When interstitial H in Ni2ZnSi in Fm-3m is calculated with r2SCAN, the change of the cell's net moment with one H atom added is 0.00 μB.